DFT results

We ran HSE06 on orthorhombic Fr$_3$CsBr$_4$F$_4$ in Amm2 and found that its computed lowest direct band-gap energy E$_{dir}$ is 4.028 eV.
We ran DD-RSH-CAM on SbOBr in P4/nmm and found that its computed band-gap energy is 2.47 eV.
We ran PET-MAD-S 1.6 (machine-learned potential) on tetragonal ZrGa$_2$Si in P4/mmm and found that its C$_{44}$ is 14.80 GPa, its ν$_H$ is 0.374, its longitudinal wave speed c$_L$ in a polycrystal is 4.308 km s⁻¹, its shear sound speed (polycrystalline) is 1.931 km s⁻¹ and its θ$_D$^el is 253.4 K.
We ran GFN1-xTB (tight binding) on trigonal InGa$_2$Al$_3$As$_6$ in P3m1 ((0001) in-plane biaxial strain of +4.5%, no out-of-plane cell relaxation) and found that its lowest Γ-point phonon frequency excluding acoustic modes (imaginary reported as negative) is 18.91 cm^-1.
We ran PET-OMat-S (machine-learned potential) on tetragonal MoV$_2$ in I4$_1$/amd and found that its V/N is 14.3 Å^3/atom.
We ran PBEsol on triclinic Ga$_2$In$_2$TeS$_3$Se$_2$ in P1 (remark: without LO-TO splitting) and found that its maximum zone-center phonon frequency (no LO-TO splitting) is 371 cm^-1.
We ran r2SCAN on NbW in Fd-3m and found that its V/N is 16.8 Å^3/atom.
We ran QSGW on B2NAs in P-4m2 and found that its computed lowest direct band-gap energy E$_{dir}$ is 1.041 eV.
When orthorhombic Sc$_3$SeS$_2$ in Immm is calculated with HISS+SOC, the N(E) within ~0.2 eV of E$_F$ is 0.391 states/eV per atom.
When Na2HgBr4 in Cmmm is calculated with PBEsol, the CBM effective mass is 0.38 mₑ.
We ran r2SCAN on CuPt-ordered InAlP2 in R3m (+2% uniaxial strain along [0001], other dimensions held) and found that its average nearest-neighbor distance is 2.430 angstrom, its min. In–1NN distance is 2.520 angstrom and its longest In bond length in the first coordination shell is 2.591 angstrom.
When monoclinic RbTl$_3$In$_4$Se$_4$ in Cm is calculated with AM05 (remark: doubtful: it includes the strain energy of another functional's geometry), the formation energy referenced to the Cmcm phases of RbInSe and TlInSe is -5.135 meV/atom.